Simulation summary

| formula | system | method | remark | core-level Mn 2p3/2 binding energy (from the vacuum level of the adsorbate-free surface, calibrated to one measured line) [eV] |
|---|---|---|---|---|
| silanol-terminated SiO2 (α-cristobalite, (101) face) with 4.9 single ≡Si–OH sites per nm² | Mn atom (in C3MnO3; bonded to 3 C, and to 2 O of the surface) of the adsorbed product of the step O-H* + Mn(MeCp)(CO)3 → O-Mn(CO)3* + MeCpH, at a coverage of 0.61/nm² | r²SCAN ΔSCF on r²SCAN+rVV10 geometries | its lab check passed, but had no case like this; its calibration, in a metal, may not carry over; the product may have lower forms; less sure for a transition metal in a compound | 646.81 |